Calculated properties

Nb4C2SnS (P-6m2); PET-OMat-S (machine-learned potential); formation energy per atom: -0.7 eV/atom
InGaAl2Sb4 (Amm2); DFT-PBEsol; formation energy per atom: -0.1 eV/atom
hexagonal Mg$_3$Sc$_3$Cu$_2$ (No. 189); DFT-HSE06; formation energy per atom: -0.1 eV/atom
cubic BeTe (No. 216); DFT-r2SCAN; formation energy per atom: -0.5 eV/atom